DFT results

PBEsol ΔSCF on r²SCAN geometries run on amorphous HfO2 film with TiN(001) top and bottom electrodes and 5.2 × 10¹⁴ cm⁻² of extra oxygen, Ti atom (bonded to 5 N at 2.04 to 2.13 Å and 1 O at 2.20 Å; bonded to the added O; 2.2 Å into the electrode from the electrode's outer plane) at interstitial O (2.3 Å into the electrode from the electrode's outer plane) in a stack (remark: atoms' shifts narrowly missed their lab check; one small model of the interface; the stack has a lower, rebuilt form; includes a wider rearrangement of the stack) finished: Ti 2p core-level shift relative to the same atom in the defect-free structure = 0.09 eV, initial-state component of the Ti 2p CLS vs. the same atom in the defect-free cell = 0.16 eV, final-state relaxation contribution to the Ti 2p BE shift vs. the same atom with no defect = -0.07 eV
LAK ΔSCF on r²SCAN geometries run on amorphous HfO2 and amorphous SiO2 between TiN(001) electrodes with 1.7 more O per nm², Ti atom (bonded to 1 O at 2.02 Å and 5 N at 2.03 to 2.22 Å; bonded to the added O; in the electrode's outer plane against the amorphous HfO2) at interstitial O (2.0 Å into the amorphous HfO2 from the electrode's outer plane) in a stack (remark: atoms' shifts narrowly missed their lab check; one small model of the interface; includes a wider rearrangement of the stack; atoms move off their sites) finished: Ti 2p core-level shift relative to the same atom in the defect-free structure = 0.56 eV
PBEsol ΔSCF on r²SCAN geometries run on rutile titanium(IV) oxide (space group P4_2/mnm), Ga_{Ti} center, charge -1, atom: Ti with 6 O at 1.90 to 2.05 Å, 3.5 Å from the defect (remark: such values missed their lab check, which had only other elements) finished: change in titanium 2p binding energy from its perfect-crystal value = -0.04 eV